ordered IrAl<sub>0.5</sub>Ga<sub>0.5</sub> (space group Fm-3m, cubic) by PET-MAD-S 1.6 (machine-learned potential) → speed of sound (longitudinal, polycrystalline) 4.815 km/s, polycrystalline shear wave velocity 2.580 km/s, Debye temperature derived from elastic moduli 358.9 K